First-principles data

Task: estimate the DFT (r2SCAN) result for CuMnTe<sub>2</sub> (I-42d, No. 122).
Answer: calculated energy gap 0.00 eV